Simulation summary

gaseous Ru(dmbd), name: (2,3-dimethylbutadiene)ruthenium / PBE0-D3(BJ)//ωB97X-D3(BJ) (remark: not checked against measurements) / vertical ionization energy 6.10 eV / IP_ad 5.99 eV / vertical electron affinity 0.34 eV / adiabatic EA 0.38 eV / E(neutral) − E(anion) at the anion's equilibrium geometry 0.36 eV
the aqueous cleavage of the Ge-H bond of Ge(SiH3)3-H (a cluster model of SiGe) by HF2⁻, 3 further explicit waters, etchant at 1 mol/L, direct path with no adduct / ωB97M-V/SMD//B3LYP-D4 (remark: this method missed its lab check) / G(reactant complex) − G(separated reactants) at 25 °C 29.9 kJ/mol / free energy change at 25 °C from the separate reactants to the transition state for Ge-F bond making, Ge-H bond breaking and H transfer 138.9 kJ/mol / G(product complex) − G(separated reactants) at 25 °C 22.3 kJ/mol
gaseous Ir(NH2NH)(CO)2 / ωB97X-D3(BJ) / dipole moment 4.49 D
H-decorated O vacancy near the interface of amorphous Al₂O₃ on amorphous InGaZnO₄, 0.2 Å into the a-InGaZnO₄ from interface 1 / r2SCAN (remark: one site in one model; not checked against measurements) / energy released on binding a free H atom, with the defect in charge state +1 both before and after 3.50 eV
the reaction Rh(CH2CHCH2)(CO)* → Rh(CO)* + CH2CHCH2* on Si-terminated MnP-type RhSi(011) (axes b < a < c) / rev-vdW-DF2 (remark: this method missed its lab check; only an estimate, as no saddle converged) / forward barrier Ea,fwd, referenced to the adsorbed reactant 0.48 eV
(111) surface of silicon with one F atop every top-layer Si atom, etch step (*Si)SiF3 → *SiF + SiF2(g) (SiF2 leaving; once the site has reacted with 2 F2), surface area of 1.15 nm² per cell / transition-state theory on r²SCAN+rVV10 (remark: this method missed its lab check on barriers; an adsorbed atom starts beneath the surface; the products lie above the transition state; the saddle may be that of another motion) / log10 of the barrier-crossing rate constant in s⁻¹ at 25 °C -18.5 / log10 of the barrier-crossing rate constant in s⁻¹ at 250 °C -4.8 / log10 of the barrier-crossing rate constant in s⁻¹ at 600 °C 2.6
gas-phase dissociation La(iPr-fmd) → La + iPr-fmd, iPr-fmd: N,N'-diisopropylformamidinato / B2GP-PLYP-D3(BJ)//ωB97X-D3(BJ) (remark: not checked against measurements; a ground state's spin is unsure; spin-contaminated; an atom's spin-orbit lowering may be too small) / energy required to break the bond at T = 0 K 4.73 eV
the reaction N(CH3)2* → CH3NCH2* + H* on Si-terminated tetragonal MoSi2(112) precovered with 1.6 N(CH3)2 per nm², 1.24 nm² cell / optB88-vdW//rev-vdW-DF2 (remark: not checked against measurements) / ΔE of reaction with adsorbates at infinite separation 0.33 eV
InGaZnO₄ (amorphous, low density, 4.75 g/cm³), Ga atom (bonded to 4 O at 1.83 to 1.91 Å), quenched sample no. 7, free of defects / r²SCAN with semicore states (remark: such values missed their lab check; a learned potential made the glass) / quadrupole interaction constant C_Q of the ⁷¹Ga nucleus 19.6 MHz
cubic Al (Fm-3m, cubic), hop of a single Cu impurity into an adjacent Al vacancy, hop length 2.83 Å, hop vector (0, 0.5, 0.5) in units of the lattice vectors a, b, c / r²SCAN + a wind-force scattering model (remark: this method missed its lab check) / electron-wind parameter K = ρZ_wind for I ∥ jump vector, counted negative when the wind drives the atom along the electron flow -91 μΩ-cm
reaction Ti(N(CH3)2)2* + H* → Ti(N(CH3)2)* + HN(CH3)2* on Si-terminated C49-TiSi2(021) (axes a < c < b) / optB88-vdW//rev-vdW-DF2 (remark: the same calculation in rev-vdW-DF2 missed its lab check; the saddle is only one stage's, and another may be higher; DFT didn't follow the whole path) / barrier height from the separately adsorbed reactants 1.50 eV
amorphous In-Ga-Zn oxide (In:Ga:Zn = 1:4:1), Ga atom (neighbours O at 1.89, 1.93, 1.98 and 2.18 Å; nearest metal Ga at 2.68 Å; 5.16 Å from the defect) with the most spin in its sphere at an O vacancy holding one H (charge 0; as H on metal; the missing O was bonded to 2 Ga; nearest metals Ga at 1.8 Å, Ga at 2.5 Å, Zn at 2.7 Å, Ga at 2.8 Å and Zn at 3.0 Å) / HSE06 on r²SCAN geometries (remark: not checked against measurements; a learned potential made the glass; this method's Ga and In couplings were 30 to 70% too small in two measured radicals; the isotropic part lacks core polarization; this form is never the stable one in HSE06) / A_iso(⁶⁹Ga) 2812 MHz / principal ⁶⁹Ga hyperfine coupling constant of smallest magnitude 2751 MHz / ⁶⁹Ga hyperfine coupling Ayy (intermediate-magnitude principal value) 2754 MHz / largest-magnitude principal component of the gallium-69 hyperfine interaction 2931 MHz